Calculated properties

HSE predicts that C on O's site near the interface of amorphous HfO2 on amorphous In3GaZn2O8 (6.4 Å into the amorphous In3GaZn2O8 from interface 2) (remark: one site in one model; a metastable level; the glass itself may hold the carrier; includes a wider rearrangement of the stack; this method missed its lab check) has a transition level above valence band of amorphous In3GaZn2O8 (+5/+4) of 0.35 eV.